Within DFT (PBEsol), UBiTe (P4/nmm) is found to have an a-axis lattice constant of 4.349 Å, a c-axis lattice parameter of 8.917 Å, a mass density of 11.31 g/cm^3, an average nearest-neighbor distance of 3.116 Å and a separation of the closest pair of atoms of 3.075 Å. In the lab, UBiTe (P4/nmm) shows a = 4.434, c = 9.157 Å (ZrSiS type).

BaAgBi (P4/nmm) was studied in r2SCAN meta-GGA, where its a-axis lattice constant equals 5.067 Å and its c-axis lattice parameter equals 7.762 Å.